First-principles data

Within PBEsol, a Cl-on-O substitution (site 2 of 2) in tetragonal SnBaO₃ in I4/mcm (1 in 18) is found to have an a of 5.963 Å, a lattice parameter c of 8.357 Å, an average nearest-neighbor distance at the 2-coordinate dopant site of 2.442 Å and a ΔV_atom/V_atom of 5.791 %.
Within r²SCAN, MgZr in P4/nmm is found to have a DOS near EF (about ±0.2 eV) of 0.692 states/eV per atom and a ⟨vF⟩ of 3.777 10⁵ m/s.
Within LDA, the (110) surface of Mg3BN3 in P4/mmm (8.7 Å film) is found to have a VBM depth below vacuum of 4.13 eV.
A (100)-oriented surface of orthorhombic W₃In₂O₁₂ (13.5 Å film) was studied in HSE06, where its specific surface energy equals 0.34 J m-2.
Within r²SCAN, a (110)-oriented surface of L21 Co₂TiGe (6.1 Å film) (remark: doubtful) is found to have a DOS near EF (about ±0.2 eV) of 0.568 states/eV per atom, a spin polarisation in the vicinity of the Fermi level of -11.46 % and a maximum local spin moment of 1.183 μB.
A Bi-on-vanadium substitution in hexagonal VS₂ in P6₃mc (1 in 8) was studied in LDA, where its DOS near EF (about ±0.4 eV) equals 0.676 states/eV per atom, its spin polarisation in the vicinity of the Fermi level equals 20.23 %, its total magnetic moment per cell equals 3.97 μB and its maximum local spin moment equals 0.992 μB.
A (100)-oriented surface of tetragonal RhCs₂F₄Cl₂ in I4/mmm (3.5 Å film) was studied in r2SCAN+D3(BJ)-ATM, where its computed band gap equals 0.63 eV.
Within r²SCAN, monoclinic Ga₅InAs₃Sb₃ in Cm is found to have a computed widest gap in the density of states around EF of 0.232 eV and a computed energy gap between occupied and unoccupied states of 0.232 eV.
A (0001)-oriented surface of rhombohedral V₃C₂ in R3̄c (9.1 Å film) was studied in HSE06, where its DOS near EF (about ±0.2 eV) equals 0.508 states/eV per atom.
Within HSE06, a (010)-oriented surface of monoclinic HgNaSe in C2/m (8.0 Å film) is found to have a specific surface energy of 0.19 J m-2.
Within BEEF-vdW, a slab cut parallel to the (110) plane of Pt₃Fe₂V (about 8 Å thick ({110} on the underlying tetragonal axes), with Os for the outermost Fe) is found to have a DOS near EF (about ±0.2 eV) of 1.258 states/eV per atom, a spin polarisation in the vicinity of the Fermi level of 2.87 % and a maximum local spin moment of 2.690 μB.
Neutral antisite Zr on the Sc sublattice (3-fold site) in rhombohedral ZrSc₈N₆ in R3̄ (30-atom cell) was studied in HSE06, where its DOS near EF (about ±0.4 eV) equals 0.283 states/eV per atom.
Within PET-OMat-S (machine-learned potential), a (110)-oriented surface of cubic Cu₂PdPt in Fm3̄m (4.2 Å film) is found to have a specific surface energy of 1.49 J m-2.
Within HSE06, cubic Mo₁₃Nb₃ in Pm3̄m (remark: doubtful) is found to have a DOS near EF (about ±0.4 eV) of 0.359 states/eV per atom.
Within HSE06, the (010) surface of Au2SnBi2 in P21/m (4.3 Å film) (remark: doubtful) is found to have a workfunction of 4.23 eV.
A Te-on-Ru substitution in hexagonal Ru₂CaBa₃O₉ in P6₃/mmc (1 in 4) was studied in Hartree-Fock (remark: not the ground state), where its total magnetic moment per cell equals 8 μB and its maximum local spin moment equals 2.334 μB.
Within optPBE-vdW, a neutral Rb vacancy in tetragonal MnRbSe₂ in I4̄m2 (36-atom cell) is found to have a DOS near EF (about ±0.4 eV) of 0.509 states/eV per atom, a spin polarisation in the vicinity of the Fermi level of 87.53 %, a total magnetic moment per cell of 35 μB and a maximum local spin moment of 3.681 μB.
orthorhombic Al₃Ga₂P₄As in Imm2 was studied in PBEsol (remark: doubtful), where its electron band mass equals 0.37 mₑ.
Within N12, neutral antisite Pd on the Ni sublattice in cubic In₂NiPd in Fm3̄m (32-atom cell) is found to have a DOS near EF (about ±0.4 eV) of 0.414 states/eV per atom.
monoclinic Ni₂Pt₂W in C2/m was studied in AM05, where its DOS near EF (about ±0.4 eV) equals 0.908 states/eV per atom.
A (010)-oriented surface of monoclinic Rb₂Se₅ in C2/m (8.5 Å film) was studied in r²SCAN, where its specific surface energy equals 0.24 J m-2.
Within LDA, cubic AlCoRuTa in F4̄3m is found to have a DOS near EF (about ±0.4 eV) of 0.784 states/eV per atom, a spin polarisation in the vicinity of the Fermi level of 7.72 % and a maximum local spin moment of 0.255 μB.
Within r²SCAN, neutral antisite Ti on the Ta sublattice in tetragonal Ir₂TaTi₅ in P4̄m2 (32-atom cell, from the pure elements) is found to have a formation energy of -0.06 eV.
As measured, undoped HgCu2GeS4 (high-temperature orthorhombic, Pmn21) has a band gap of 1.6 eV. A Zn-on-Cu substitution in stannite HgCu₂GeS₄ in I4̄2m (1 in 8) was studied in HSE06, where its computed widest gap in the density of states around EF equals 0.932 eV and its computed energy gap between occupied and unoccupied states equals 0.000 eV.
A (010)-oriented surface of monoclinic Pt₂BaAsSb in P2₁/m (9.3 Å film) was studied in MVS, where its workfunction equals 3.78 eV.
Within r²SCAN, monoclinic Sn₃GaMg₄Sr₄ in Pm is found to have a theoretical density of 4.168 g/cm^3, an average distance from each atom to its closest neighbor of 3.089 Å, an a of 8.171 Å, a unit-cell parameter b of 4.840 Å, a lattice parameter c of 8.799 Å and a lattice parameter β (conventional cell) of 90.27 °.
Within mBEEF, a (100)-oriented surface of tetragonal SnCs₂Cl₃Br in I4mm (13.7 Å film) is found to have a computed band gap of 2.26 eV.
Within r²SCAN, neutral antisite Ta on the Hf sublattice in orthorhombic Ta₃HfC₄ in Cmmm (32-atom cell) is found to have a mean outward relaxation of the nearest neighbours around the defect of -0.027 Å and a maximum atomic displacement in the host lattice of 0.030 Å.
Within PBEsol, a neutral Pt vacancy (next to 4 Hf and 8 Pt) in tetragonal Pt₆HfSc in P4/mmm (32-atom cell) (remark: doubtful) is found to have a DOS near EF (about ±0.4 eV) of 0.423 states/eV per atom.
Within PET-MAD-S 1.6+D3(BJ) (machine-learned potential), monoclinic Ga₂Se₅ in C2/m is found to have a volume per atom of 24.8 Å3/atom.
Within r2SCAN+SOC, HfCuGe2 in P4/nmm (remark: doubtful: it includes the strain energy of another functional's geometry) is found to have an E_form of -0.41 eV/atom.
A Li-on-Zn substitution in tetragonal Zn₂Ag₂Ba in I4/mmm (1 in 10) was studied in r2SCAN+D3(BJ), where its energy of substitution equals 0.10 eV.